Calculated properties

crystal & case & functional & remark & thermodynamic threshold (T = 0 K) [eV] \\
\hline
the gas-phase dissociative electron attachment e⁻ + ZrCl3(hmds) → ZrCl3⁻ + hmds & hmds: bis(trimethylsilyl)amido & PBE0-D3(BJ)//ωB97X-D3(BJ) & not checked against measurements; a ground state's spin is unsure & 3.29 \\